formula, system, theory, remark, result
In dangling bond (backed by two P and one O) with added OH near the interface of HfO2 on In-terminated InP(001), "site in InP, distance to interface 2 = 1.0 Å, lower (001) face terminated by cations, next to HfO2", HISS, "one site in one model; the site was built around H, so may be tight; a lower structure may be missing; the passivant also bonds to other atoms; its depth differs with its charge; not checked against measurements", "binding energy of OH (positive for bound) referenced to the free OH radical, E_F at the valence-band maximum of InP 1.59 eV; passivation energy relative to a free OH radical (positive for binding), mid-gap Fermi level in InP 2.44 eV; binding energy of OH (positive for bound) referenced to the free OH radical, E_F at the conduction-band minimum of InP 3.29 eV"
"Si dangling bond (backed by one Ge, one O and one Si) with added OH near the interface of SiO2 on Si0.5Ge0.5(001) strained to Si", at a depth of 0.7 Å in the Si0.5Ge0.5 from interface 2, HISS, "one site in one model; the site was built around H, so may be tight; a lower structure may be missing; not checked against measurements", "binding energy of OH at the defect relative to a free OH radical (positive if bound), same charge 0 before and after 4.44 eV; binding energy of OH (positive for bound) referenced to the free OH radical, E_F at the valence-band maximum of Si0.5Ge0.5 4.23 eV; passivation energy relative to a free OH radical (positive for binding), mid-gap Fermi level in Si0.5Ge0.5 4.44 eV; binding energy of OH (positive for bound) referenced to the free OH radical, E_F at the conduction-band minimum of Si0.5Ge0.5 4.44 eV"